[r2SCAN meta-GGA] S3 Sr2 Zn1 [Pnma, No. 62]: B0 = 52 GPa
[r2SCAN+rVV10] Cu1 Ga1 Te3 Ti1 [P2₁/m, No. 11]: N(EF) including spin-orbit coupling = 0.11 per eV per atom
[r2SCAN+rVV10] Ba2 S3 [I4₁md, No. 109]: Pugh's ratio B/G = 2.23, P-wave velocity VP = 3.82 km/s, transverse elastic wave velocity vt = 2.02 km/s, average acoustic velocity = 2.26 km/s, θD = 221 K, glass limit of κ_lat = 0.47 W/m·K
[r2SCAN meta-GGA] Mg3 O6 Se1 [R3̄, No. 148]: shear modulus of elasticity = 89.2 GPa, tensile modulus = 223 GPa, Poisson's ratio ν = 0.25, density ρ = 4.04 g/cm³, bulk modulus B = 147 GPa, universal anisotropy factor AU = 0.31
[r2SCAN+rVV10] Au2 Ba2 Bi1 [Immm, No. 71]: unscreened plasma frequency = 3.81 eV, Fermi velocity vF (rms) = 7.04 ×10⁵ m/s, ρ0 × λ = 26.0 ×10⁻¹⁶ Ω m², ħω_p,min = 2.00 eV, plasma frequency along the direction where it is highest = 4.88 eV, resistivity–mean free path product along the best axis = 17.9 ×10⁻¹⁶ Ω m²
[r2SCAN+U] Mn1 O5 Zn4 [Cm, No. 8]: average volume of zinc atoms by Bader partitioning = 10.6 Å³, average volume of manganese atoms by Bader partitioning = 11.6 Å³, average volume of oxygen atoms by Bader partitioning = 13.4 Å³
[r2SCAN+rVV10] RbAg2As3Se6 [P21/c]: principal EFG component Vzz at the Rb site = -0.83 ×10²¹ V/m², Rb-site field-gradient asymmetry parameter = 0.72, abs(CQ) for Rb = 2.68 MHz, highest-frequency Rb NQR line = 1.45 MHz
[r2SCAN meta-GGA] La2Pd2SbAs [P-6m2]: imaginary dielectric function ε2 (interband only) at 3 eV = 12, imaginary dielectric function ε2 (interband only) at 5 eV = 7.7
[r2SCAN+rVV10] Cl3 Hg2 K1 O3 S1 [Cmc2₁, No. 36]: average Bader charge of K = 0.90 e, average Bader charge of Hg = 0.82 e, average Bader charge of S = 3.13 e, average Bader charge of Cl = -0.50 e, average Bader charge of O = -1.39 e
[r2SCAN+U] La4Co3O9 [Pnma]: n(La 5d) per atom summed over filled states = 1.2, lanthanum 5d band centre (filled states only, valence band top at zero) = -3.61 eV, n(La 4f) per atom summed over filled states = 0.2, lanthanum 4f band centre (filled states only, valence band top at zero) = -2.65 eV, n(Co 3d) per atom summed over filled states = 7.2, cobalt 3d band centre (filled states only, valence band top at zero) = -2.89 eV
[r2SCAN meta-GGA] Co5 Ti3 [Cmmm, No. 65]: magnetic moment = 0.64 μ_B/atom
[r2SCAN+rVV10] C₂H₁₀Cl₄CuN₂ [P2₁/c, No. 14]: CB effective mass mn* within the layers = 2.0 m_e, m*_DOS (electrons) = 9.3 m_e, effective conduction band density of states (300 K) = 7.1e+20 cm^-3, ΔE to next CB (same spin) = 0.00 eV, mh = 1.6 m_e, hole mass mh along the layers = 1.1 m_e
[r2SCAN meta-GGA] O4 Po1 Sr2 [Pbam, No. 55]: m*_DOS (electrons) = 2.2 m_e, effective conduction band density of states (300 K) = 8e+19 cm^-3, splitting between the lowest and second-lowest conduction bands = 0.00 eV, mh = 2.1 m_e, density-of-states mass md* for holes = 4.8 m_e, NV (300 K) = 2.7e+20 cm^-3
[r2SCAN meta-GGA] Al1 Ru2 Sn1 [Fm3̄m, No. 225]: volume = 14.8 Å³ per atom
[HSE06 hybrid DFT] Cd1 O2 Zn1 [P3m1, No. 156]: calculated Eg = 1.49 eV
[r2SCAN meta-GGA] Sc9In3O2 [P-3m1]: B0 = 88 GPa
[r2SCAN+U] Ac1 Cr1 O6 Pu1 [P3̄1c, No. 163]: E_above_hull = 179 meV atom⁻¹, density ρ = 7.69 g/cm³
[r2SCAN meta-GGA] Ga8 Pd3 Y3 [Immm, No. 71]: n(Y 4d) per atom summed over filled states = 2.0, barycentre of the filled part of the Y 4d band referenced to the Fermi energy = -2.69 eV, n(Pd 4d) per atom summed over filled states = 9.2, barycentre of the filled part of the Pd 4d band referenced to the Fermi energy = -3.58 eV, n(Ga 4s) per atom summed over filled states = 1.0, barycentre of the filled part of the Ga 4s band referenced to the Fermi energy = -7.06 eV
[r2SCAN+rVV10] zinc acetate dihydrate (C₄H₁₀O₆Zn) [C2/c, No. 15]: E_above_hull = 68 meV atom⁻¹, cohesive energy per atom = 4.33 eV atom⁻¹, density ρ = 2.02 g/cm³
[r2SCAN+rVV10] matlockite-type EuIF: effective mass of conduction electrons within the a–b plane = 0.56 m_e, effective electron mass in the c direction = 1.2 m_e
[r2SCAN meta-GGA] Fe1 Ni2 Si1 [P4/mmm, No. 123]: ρλ figure of merit along the worst transport axis = 49.9 ×10⁻¹⁶ Ω m²
[HSE06 hybrid DFT] Cs4HF3 [Pm-3m]: calculated Eg = 3.84 eV
[r2SCAN+rVV10] K3NaTl2Br6 [C2/m]: E_above_hull = 26 meV atom⁻¹, cohesive energy per atom = 3.04 eV atom⁻¹, density ρ = 4.20 g/cm³, ΔHf (incl. SOC) = -1.552 eV atom⁻¹
[r2SCAN meta-GGA] ErSbO4 [P21/c]: average electron effective mass = 0.50 m_e